Compound	Case	Theory	Remark	Result
N diffusion along the Ir(111)/Al-terminated α-Al2O3(0001) coincidence interface	surface cell ratio 3:1, misorientation 30°, ε1 = -1.1% and ε2 = -1.1% in Al2O3	RPBE	the same calculation in r2SCAN missed its lab check; an idealized interface; the cell's two interfaces act on each other across the thin layer	diffusion barrier of interstitial N along [-101] 1.30 eV; diffusion barrier of interstitial N along [1-21] 1.30 eV
N diffusion along the Rh(111)/Si-terminated 3C-SiC(111) coincidence interface	surface cell ratio 4:3, misorientation 30°, ε1 = 0.7% and ε2 = 0.7% in SiC	r2SCAN	this method missed its lab check; an idealized interface	diffusion barrier of interstitial N along [-101] 1.72 eV; diffusion barrier of interstitial N along [1-21] 1.72 eV
interfacial diffusion of N at the Cu(111)/TaN(0001) coincidence interface with Ta-terminated WC-type TaN	surface cell ratio 4:3, misorientation 30°, ε1 = -0.6% and ε2 = -0.6% in TaN	PBEsol	the same calculation in r2SCAN missed its lab check; an idealized interface	diffusion barrier of interstitial N along [-101] 0.78 eV; diffusion barrier of interstitial N along [1-21] 0.78 eV
boundary diffusion of N in hcp Ru along the (11-22)[1-100] symmetric tilt boundary	-	RPBE	the same calculation in r2SCAN missed its lab check	diffusion barrier of interstitial N along [1-100] 0.96 eV; diffusion barrier of interstitial N along [11-2-3] 0.81 eV
N diffusion along the coherent interface of Rh(111) with Ru(0001)	heterointerface cell of 1:1 surface cells at 0°, Ru lattice strained to fit by -0.6% and -0.6%	r2SCAN	this method missed its lab check; an idealized interface	diffusion barrier of interstitial N along [-101] 1.23 eV; diffusion barrier of interstitial N along [1-21] 1.23 eV